Calculated properties

BCl3 at a temperature of 250 °C
functional: B3LYP-D3(BJ) saddle energies with OrbMol vibrations in transition-state theory
log10 selectivity towards oxide: -3.89